The reaction Cl(surface) + HF(g) → F(surface) + HCl(g) on Si0.5Ge0.5(100)-(2×1), with one Cl on each dimer atom, after replacing 1.6 Cl per nm² by F (1.23 nm² cell) was studied in rev-vdW-DF2//r2SCAN+rVV10 (remark: r2SCAN+rVV10 missed its lab check on metals; one random arrangement of the alloy), where its mean reaction energy (from zero up to this coverage) equals -0.13 eV and its mean reaction energy (from 0.8 per nm² up to this coverage) equals -0.12 eV.

The reaction F(g) → F(surface) on F/Al(100) with 12.6 F atoms nm⁻² adsorbed on the originally clean surface (surface unit cell of 1.27 nm²) was studied in r2SCAN+rVV10 (remark: this method missed its lab check; a rebuilt layer, which a real surface needn't reach), where its mean reaction energy (from zero up to this coverage) equals -5.75 eV.

The reaction H2O(g) → O(surface) + H2(g) on initially bare Cu(111), after adsorbing 1.5 O per nm² (0.66 nm² cell) was studied in rev-vdW-DF2//r2SCAN+rVV10 (remark: r2SCAN+rVV10 missed its lab check), where its mean reaction energy (from zero up to this coverage) equals 0.78 eV.

The reaction OH(surface) + 1/2 F2(g) → F(surface) + 1/2 O2(g) + 1/2 H2(g) on α-quartz SiO2(0001) with a geminal silanol density of 9.7 nm⁻², after 6.3 nm⁻² of surface OH was swapped for F (surface unit cell of 1.44 nm²) was studied in r2SCAN+rVV10 (remark: not checked against measurements), where its mean reaction energy (from zero up to this coverage) equals -0.53 eV.

Within HSE06//r2SCAN+rVV10, the reaction OH(surface) + 1/2 Br2(g) → Br(surface) + 1/2 O2(g) + 1/2 H2(g) on a-HfO2 surface after ligand exchange of 1.7 OH/nm² by Br, starting from 6.7 OH/nm² (surface unit cell of 1.20 nm²) (remark: not checked against measurements; a rebuilt layer, which a real surface needn't reach; one patch of a glass that a learned potential made) is found to have a mean reaction energy (from zero up to this coverage) of 1.48 eV.

The reaction NH2(surface) + 1/2 Br2(g) → Br(surface) + 1/2 N2(g) + H2(g) on β-Si3N4(0001) terminated by 6.0 NH2 and 6.0 NH per nm², after substitution of 0.7 NH2 per nm² by Br (surface unit cell of 1.50 nm²) was studied in rev-vdW-DF2//r2SCAN+rVV10 (remark: not checked against measurements), where its mean reaction energy (from zero up to this coverage) equals 0.01 eV.

Within r2SCAN+rVV10, the reaction O(surface) + 1/2 S2(g) → S(surface) + 1/2 O2(g) on rearranged form of bare β-Ga2O3(010), after replacing 5.1 O per nm² by S (surface unit cell of 1.37 nm²) (remark: not checked against measurements) is found to have a mean reaction energy (from zero up to this coverage) of 0.70 eV.

The reaction NH3(g) → N(surface) + 3/2 H2(g) on N/Mo(110) with 3.6 N atoms nm⁻² adsorbed on the originally clean surface (surface unit cell of 0.84 nm²) was studied in rev-vdW-DF2//r2SCAN+rVV10 (remark: r2SCAN+rVV10 missed its lab check), where its mean reaction energy (from zero up to this coverage) equals -1.04 eV.

Within HSE06//r2SCAN+rVV10, the reaction OH(surface) + 1/2 F2(g) → F(surface) + 1/2 O2(g) + 1/2 H2(g) on OH-terminated 4H-SiC(0001) (one OH per surface Si) with 12.2 OH/nm² replaced by F (surface unit cell of 0.98 nm²) (remark: r2SCAN+rVV10 missed its lab check on metals; a rebuilt layer, which a real surface needn't reach; on the hexagonally stacked one of this polytype's two terraces; the starting surface has a lower form) is found to have a mean reaction energy (from zero up to this coverage) of -0.55 eV.

Within rev-vdW-DF2//r2SCAN+rVV10, the reaction HCl(g) → HCl(surface, split or whole) on initially clean anatase TiO2(101) after adsorption of 7.8 HCl/nm² (surface unit cell of 1.16 nm²) (remark: not checked against measurements) is found to have a mean reaction energy (from zero up to this coverage) of -0.81 eV and a mean reaction energy (from 5.2 per nm² up to this coverage) of -0.29 eV.

Within r2SCAN+rVV10, the reaction HCl(g) → HCl(surface, split or whole) on initially bare bixbyite Y2O3(111), after adsorbing 9.3 HCl per nm² (1.94 nm² cell) (remark: not checked against measurements; a rebuilt layer, which a real surface needn't reach) is found to have a mean reaction energy (from zero up to this coverage) of -1.77 eV and a mean reaction energy (from 6.2 per nm² up to this coverage) of -0.93 eV.

The reaction O(surface) + 2 HF(g) → 2 F(surface) + H2O(g) on fluorinated rutile SnO2(110) surface with 4.7 terminal and 4.7 bridging F atoms per nm², in which 4.7 O atoms per nm² are then each replaced by 2 F (surface unit cell of 1.29 nm²) was studied in rev-vdW-DF2//r2SCAN+rVV10 (remark: not checked against measurements; a rebuilt layer, which a real surface needn't reach; sensitive to the slab's thickness), where its mean reaction energy (from zero up to this coverage) equals -0.21 eV and its mean reaction energy (from 3.1 per nm² up to this coverage) equals -0.08 eV.